With BLYP, we obtain for a Cu2GeSSe2(0 1 0) slab in Imm2 (film thickness 11.5 Å) a D(E) averaged from about 0.2 eV below to about 0.2 eV above E_F of 0.193 states/eV per atom.

With DFT-PBEsol, we obtain for MgCd2HgSe4 in I-42m a B_0 of 50 GPa.

Calculations on a neutral Ga-on-Ir antisite in Ti3Ir2CuGaAl2 in Amm2 (supercell of 27 atoms) with WC yield a D(E) averaged from about 0.4 eV below to about 0.4 eV above E_F of 0.578 states/eV per atom.

With BLYP, we obtain for neutral B at an interstitial site in Zr2Sn in I4/mcm (supercell size: 24 atoms, chemical potential limit: Zr-rich) (remark: doubtful: it includes the strain energy of another functional's geometry) a defect formation energy of 1.10 eV.

With DFT-PBEsol, we obtain for Mg2SnZnO4 in Pm an E_form of -1.91 eV atom⁻¹.

Calculations on Ag substituting for Cd (site 3 of 4) in Cd4Zn4Se7Te in P3m1 (1 in 12) with DFT-r2SCAN yield a unit-cell parameter a of 4.158 Å, a c-axis length of 28.00 Å, a doped-site bond distance d_avg, averaged over the 4 nearest neighbours of 2.690 Å and a relative change in mean atomic volume of -0.842 %.

With DFT-PBEsol, we obtain for a Nb2V3Mo2(0001) slab in R-3m (film thickness 12.5 Å) a D(E) averaged from about 0.2 eV below to about 0.2 eV above E_F of 1.160 states/eV per atom.

With DFT-HSE06, we obtain for PbCO2Cl in C2/m a calculated largest spacing between adjacent energy levels near the Fermi level of 4.497 eV and a calculated E_LUMO − E_HOMO of 4.497 eV.

Calculations on Mo3VSe8 in Imm2 with rVV10 yield a D(E) averaged from about 0.4 eV below to about 0.4 eV above E_F of 0.385 states/eV per atom.

With DFT-r2SCAN, we obtain for CsRbOsO4 in I-4 a CBM effective mass of 3.40 m_0.

Calculations on BaLaZn2Si2 in P-3m1 with TM yield a D(E) averaged from about 0.2 eV below to about 0.2 eV above E_F of 0.613 states/eV per atom.

Calculations on the (101) surface of V4Fe5Ga in P4/mmm (8.4 Å film) with DFT-PBEsol (remark: doubtful) yield a vacuum work function of 4.16 eV.

With DFT-PBEsol, we obtain for a (100) film of YRh2B2C (about 8 Å thick, with Ir for the outermost Rh) a vacuum work function of 4.71 eV.

Calculations on Nb8Au in I4/mmm with PET-MAD-S 1.6 (machine-learned potential) yield an elastic tensor component C44 of 37.53 GPa, a Poisson's ratio ν_H in the Hill approximation of 0.378, a polycrystalline longitudinal elastic wave velocity v_l of 4.465 km/s, a shear sound speed (polycrystalline) of 1.978 km/s and an elastic-constant Debye temperature T_D of 253.1 K.

With DFT-PBEsol, we obtain for a FeCoNi3(11-20) slab in R3m (film thickness 8.6 Å) a D(E) averaged from about 0.2 eV below to about 0.2 eV above E_F of 1.172 states/eV per atom, a spin polarization ratio near the Fermi energy of -66.69 % and a largest local magnetic moment (spin contribution) of 2.949 μB.

Calculations on Sc8BiSb3S4 in Fmm2 with DFT-PBEsol yield a V/N of 21.2 Å3/atom.